{"formula": "hexagonal La2O3", "sg": "P-3m1", "case": "Sb on La's site, charge +1, spin 1/2, about C3v symmetry", "xc": "HSE06", "remark": "this charge is never the stable one", "spin population summed over all La atoms [electrons]": 0.02, "spin population summed over all O atoms [electrons]": 0.60, "spin population summed over all Sb atoms [electrons]": 0.37}